DFT results

formula  space group  case  expt.  theory  remark  result
CaHfPt2  Amm2  (010) surface, 10.1 Å film  -  DFT (LDA)  -  mean distance to the closest neighbouring atom 2.688 Å; vertical distance between the film's topmost and bottommost nuclei 8.956 Å; shortest interatomic distance 2.589 Å
MgCdI4  C2/m, monoclinic  -  -  PET-OMat-S+D3(BJ) (machine-learned potential)  without LO-TO splitting  top zone-centre optical mode 231 cm^-1
Rb2NiTe2 (010) surface  Immm, orthorhombic  12.3 Å thick layer  -  rev-vdW-DF2  -  work function 3.70 eV
HgS (mercury sulfide)  -  slab cut parallel to the (110) plane, thickness ≈ 10 Å, Te substituted for the outermost S  -  HSE06@PBE  -  calculated electronic band gap 0.86 eV
InAl3O6  Cm, monoclinic  -  -  PBE0@PBE  -  calculated electronic band gap 5.71 eV
vulcanite (CuTe)  Pmmn  sheet, 4 layers  -  PBE+D3(BJ)  -  cleaving energy 0.74 J m⁻²
AlN (aluminum nitride)  -  O substituting for N, O doping level: 5.56%  undoped AlN (P63mc): band gap = 5.9 eV  DFT-PBEsol  -  calculated maximum bandgap in the neighbourhood of the Fermi energy 3.621 eV; calculated E_gap (HOMO-LUMO) 0.000 eV
HfSeTe  -  Nb substituting for Hf in a sheet, 8.33% Nb  -  DFT-PBEsol  -  distance between the outermost atomic planes 3.391 Å; average nearest-neighbor distance at the 6-coordinate dopant site 2.711 Å; change in the in-plane area per atom -1.639 %